Calculated properties

rVV10 gives Sn3Se2Te4 (P-6m2) a ΔHf of -0.05 eV atom⁻¹.

r2SCAN predicts that Cs2TeO2F4 (I4/mmm) (at 1 GPa) (remark: doubtful: two programs disagree under PBEsol) has a volume of 20.5 Å^3/atom.

HSE06 gives cubic palladium diselenide (+3.6% shear strain between [110] and [001]) a calculated E_gap of 0.00 eV. Measurements on PdSe2 (orthorhombic, Pbca) find a band gap of 0.4 eV (polycrystal, thermal gap, p-type).

BEEF-vdW predicts that Ag2GaLa4Zn (R-3m, No. 166) (R-3m order with 50% unlike pairs) has a density of electronic states g(E) within roughly 0.4 eV on either side of the Fermi level of 1.045 states/eV per atom.

MS0 predicts that CuNiP2Sr2 (P-6m2, No. 187) has a calculated E_gap of 0.00 eV.

DD-r²SCANH predicts that GeO6Sn2Zn3 (P4mm, No. 99) (at 3 GPa) has a calculated Eg^dir of 2.921 eV.

rVV10 predicts that S2V5 (I4/mmm, No. 139) has a K0 of 86 GPa.

r2SCAN predicts that Fe4PtAl2 (R-3m) (at 2 GPa) has a density of electronic states g(E) within roughly 0.2 eV on either side of the Fermi level of 0.525 states/eV per atom, a spin polarization near EF of -34.17 % and a largest local magnetic moment (spin contribution) of 2.563 Bohr magnetons.

evGW@r²SCAN predicts that Ca2Se4Sn (Cmmm, No. 65) has an optical absorption threshold at 10 per micron of 3.182 eV, a reflectance R at λ = 589 nm of 19.73 %, a refractive index at a wavelength of 589 nm of 2.595, an imaginary refractive index (589 nm) of 0.084, a refractive index at a wavelength of 193 nm of 2.987 and an imaginary refractive index (193 nm) of 1.827.

r2SCAN predicts that tetragonal dimolybdenum boride (I4/mcm, No. 140) (+0.5% biaxial strain in the (001) plane) has a unit cell dimension a of 5.574 Å, a cell parameter along the c axis of 4.733 Å, a theoretical density of 9.156 g/cm³, a mean NN distance of 2.378 Å, a smallest first-neighbour distance of molybdenum of 2.384 Å and a maximum first-shell Mo–neighbour separation r_max of 3.029 Å. Experiment gives unstrained Mo2B (tetragonal, I4/mcm) a = 5.543 Å and a density of 9.26 g/cm³.

MS1 predicts that LuN2Y (P-3m1, No. 164) (at 12 GPa) (remark: doubtful: the cell isn't fully relaxed) has an optical absorption threshold at 10 per micron of 1.016 eV, a reflectance R at λ = 589 nm of 26.50 %, a refractive index at a wavelength of 589 nm of 2.830, an imaginary refractive index (589 nm) of 0.856, a refractive index at a wavelength of 193 nm of 2.454 and an imaginary refractive index (193 nm) of 0.992.

PBEsol gives Br5CsNiRb (Imm2, No. 44) a largest local magnetic moment (spin contribution) of 0.642 Bohr magnetons.

PET-MAD-S 1.6 (machine-learned potential) predicts that PdCu4 (P42/m) (+1.2% biaxial strain in the (001) plane) has a strain energy per atom of 1.113 meV atom⁻¹ and a half-trace of the in-plane stress tensor (compression negative) of 1.156 GPa.

HSE06 gives AlIrLiNb (P4_222, No. 93) a calculated E_gap of 0.00 eV.

HSE12s gives Ga4Pd2Sc (R-3m, No. 166) a calculated E_gap of 0.00 eV.

r2SCAN gives Mo2Cr3Fe (R-3m) (remark: doubtful: a missing or small moment may come from starting with too little spin, or none) a volume of 12.6 Å^3/atom.

HISS predicts that Co6Fe2Pd (C2/m, No. 12) has a density of electronic states g(E) within roughly 0.2 eV on either side of the Fermi level of 0.168 states/eV per atom, a spin polarization near EF of 18.84 % and a largest local magnetic moment (spin contribution) of 3.466 Bohr magnetons.

r²SCAN+D3(BJ) predicts that C4H5ClN2O4 (P2_1/c, No. 14) (at 1.5 GPa) (remark: doubtful: the result may have an error that comes from the set-up or the analysis) has an average electron effective mass of 4.03 m0.

TM predicts that Cu6F8Sr (R-3, No. 148) (+2.25% biaxial strain in the (0001) plane) has a calculated E_gap of 0.31 eV.

HSE06+D3(BJ) gives FeMgSe (P-3m1, No. 164) (remark: doubtful: it includes the strain energy of another functional's geometry) a ΔHf of -0.34 eV atom⁻¹.

HSE06+D3(BJ) gives Hf2S4Se6Sn3 (P3m1, No. 156) a calculated Eg^dir of 1.768 eV.

HSE06+BSE predicts that LiLuCl4 (I41/a) (remark: doubtful) has a binding energy of the lowest Q = 0 exciton of 1.160 eV, an E_opt (first bright exciton) of 5.114 eV, an optical absorption threshold at 10 per micron of 5.062 eV, a reflectance R at λ = 589 nm of 9.752 % and a refractive index at a wavelength of 589 nm of 1.908.

PBEsol predicts that CsGdSSe (P2/m, No. 10) has a magnetic moment per atom of 1.75 μ_B/atom.

PET-MAD-S 1.6 (machine-learned potential) gives BaLa3Te4 (Cmmm, No. 65) a volume of 35.7 Å^3/atom.